Computed values

* reduced-density amorphous InGaZnO₄ (ρ = 5.24 g cm⁻³), Zn atom (bonded to 4 O at 1.92 to 2.09 Å), defect-free, quenched sample 3: r²SCAN with semicore states (remark: such values missed their lab check; a learned potential made the glass) quadrupole coupling C_Q of ⁶⁷Zn -20.6 MHz